DFT results

Sc₂NiIr (space group Fm3̄m, no. 225) / r²SCAN / unscreened plasma energy of free electrons: 5.60 eV / lowest plasmon: 13.02 eV / plasmonic quality −ε1/ε2 at 633 nm: 0.41 / sunlight absorbed by an opaque piece: 42 % / daylight through a 10 nm film: 50 % / mean interband ε2 from 800 to 2500 nm: 31
RbK3O2 (space group P-4m2) / r2SCAN with spin–orbit coupling / valence spin splitting: 0.00 meV / conduction spin splitting: 0.00 meV
MnPd4Ag3 (space group I4/mmm) / r²SCAN / bulk modulus: 138 GPa
Ca2Ir3GaGe4 (space group P-4m2) / r²SCAN / reflectance (450 nm): 49 % / reflectance (550 nm): 47 % / reflectance (633 nm): 60 % / reflectance (650 nm): 62 %
La₂NiPd₃Al₂ (space group P3m1, no. 156) / r²SCAN / unscreened plasma energy of free electrons: 4.62 eV / least unscreened plasma energy over polarisations: 3.49 eV / lowest plasmon: 12.17 eV / plasmonic quality −ε1/ε2 at 633 nm: 0.12 / sunlight absorbed by an opaque piece: 40 % / daylight through a 10 nm film: 35 %
Mg₄Pd₂PtAu (space group R3̄m, no. 166) / r²SCAN / bulk modulus: 108 GPa
Sr₃WO₆ (space group C2/m, no. 12) / r²SCAN / electron effective mass: 1.10 electron masses
Li₆Eu₅Sn₉ (space group Cmcm, no. 63) / r²SCAN / states at the Fermi level per eV per atom of its element (Eu 5d): 0.31 / states at the Fermi level per eV per atom of its element (Eu 4f): 0.64 / states at the Fermi level per eV per atom of its element (Sn 5s): 0.011 / states at the Fermi level per eV per atom of its element (Sn 5p): 0.19
ScNiGa3 (space group Pnma) / r²SCAN / mean interband ε2 from 800 to 2500 nm: 36
MgNi₆In₆ (space group Immm, no. 71) / r²SCAN / plasma frequency: 4.08 eV / rms Fermi velocity: 5.13 ×10⁵ m/s / resistivity times mean free path: 16.9 ×10⁻¹⁶ Ω m² / lowest plasma frequency: 2.99 eV / highest plasma frequency: 5.49 eV / resistivity times mean free path along best axis: 10.2 ×10⁻¹⁶ Ω m²
KTl₂PuF₆ (space group C2/m, no. 12) / r²SCAN / energy above hull: 72 meV/atom / cohesive energy: 4.32 eV/atom / density: 6.52 g/cm³ / formation energy with spin-orbit coupling: -2.912 eV/atom
Sr₂PtP₂ (space group C2/m, no. 12) / r²SCAN / formation energy: -1.21 eV per atom
NaH₂PO₄ (space group P2₁/c, no. 14) / r2SCAN shifted to the HSE06 gap / refractive index at long wavelengths: 1.51 / electronic permittivity: 2.29 / refractive index at 589 nm: 1.52 / birefringence at long wavelengths: 0.025 / birefringence at 589 nm: 0.025 / Abbe number: 87; vs experiment: refractive index = 1.517 (at 589 nm, greatest principal value)
Eu₃Gd(PO₄)₄ (space group Cm, no. 8) / r2SCAN shifted to the HSE06 gap / refractive index at long wavelengths: 1.78 / electronic permittivity: 3.17 / refractive index at 589 nm: 1.83 / birefringence at long wavelengths: 0.110 / birefringence at 589 nm: 0.127 / Abbe number: 15
KH₄F₅ (space group I4₁/a, no. 88) / r2SCAN with spin–orbit coupling / r2SCAN gap with the coupling: 8.49 eV
Y₂Sn (space group Pnma, no. 62) / r²SCAN / resistivity times mean free path along worst axis: 105 ×10⁻¹⁶ Ω m²
Tb₃InS₆ (space group Pnnm, no. 58) / r²SCAN / elastic constant (C11): 130 GPa / elastic constant (C12): 68.9 GPa / elastic constant (C13): 51.0 GPa / elastic constant (C22): 149 GPa / elastic constant (C23): 52.6 GPa / elastic constant (C33): 159 GPa
SrIr₂Ge₂ (space group I4/mmm, no. 139) / r²SCAN / elastic constant (C11): 241 GPa / elastic constant (C12): 82.7 GPa / elastic constant (C13): 58.4 GPa / elastic constant (C33): 122 GPa / elastic constant (C44): 70.4 GPa / elastic constant (C66): 99.9 GPa
Cs₂AmF₆ (space group P3̄m1, no. 164) / r²SCAN / hole mass (in the ab plane): 32 m_e
TlPbMnCl6 (space group P1) / r2SCAN+U+rVV10 / Curie temperature: 7.5 K / mean field temperature: 13 K / Curie Weiss temperature: 13 K / magnon bandwidth: 3.9 meV / spin wave stiffness: 6.4 meV Å² / exchange stiffness: 0.04 pJ/m
CsRbHgBr4 (space group P21/m) / r2SCAN+rVV10 / distance to the next valence band: 0.02 eV
Nb₂MoCr (space group Imma, no. 74) / r²SCAN / unscreened plasma energy of free electrons: 6.04 eV / least unscreened plasma energy over polarisations: 4.59 eV / lowest plasmon: 11.16 eV / sunlight absorbed by an opaque piece: 35 % / daylight through a 10 nm film: 14 % / width of hyperbolic range: 0.00 eV
NpBeP (space group P63/mmc) / r²SCAN / volume: 16.6 Å³ per atom
TiMo₂C₂ (space group C2/c, no. 15) / r²SCAN / bulk modulus: 243 GPa